Computed values

When cubic ordered Mg₀.₇₅Zn₀.₂₅O (Pm3̄m) (at 5 GPa) is calculated with SCAN+rVV10, the atomic volume is 9.0 Å³/atom.
When tetragonal Fr₃YF₆ (I4/m) is calculated with r²SCAN, the mean electronic dielectric constant ε∞ is 2.280, the polarization-averaged long-wavelength refractive index is 1.510 and the extraordinary minus ordinary refractive index is 0.012.
When orthorhombic Sr₂Li₂AsPO₈ (Amm2) is calculated with r²SCAN, the formation energy is -2.54 eV/atom.
We ran PBEsol on tetragonal SnSi₅ (I4̄m2) and found that its formation energy is 0.09 eV/atom.
When orthorhombic TiV₂ (Cmmm) is calculated with PBEsol, the minimum optical phonon frequency ω_min at the Γ point (imaginary modes negative) is 114.8 cm^-1.
When rhombohedral ordered K₀.₂Na₀.₈I (R3̄m) is calculated with HSE06, the theoretical density is 3.509 g/cc, the average nearest-neighbor distance ⟨dNN⟩ is 3.286 Å, the length of lattice vector a is 4.668 Å, the c lattice constant is 57.60 Å and the mean distance d_avg of the 6 nearest atoms from the I site is 3.311 Å.
When tetragonal Sr₂Zn₃Al₅ (P4̄m2) is calculated with HSE06, the computed bandgap is 0.00 eV.
We ran PET-OMat-S (machine-learned potential) on hexagonal BaIn₂ (P6/mmm) (remark: without LO-TO splitting) and found that its highest optical phonon frequency at Γ is 147 cm^-1.